Compound	Space group	Method	Theoretical bandgap [eV]
ordered Hg0.25Zn0.75S	Pmn2_1, No. 31	HSE06	2.41
MnV2Te3	P63/mcm	r2SCAN	1.12
CsBe4As3	P4/mmm	G0W0 with spin-orbit coupling	1.40
KPdSe	P2_1/c, No. 14	HSE06	0.76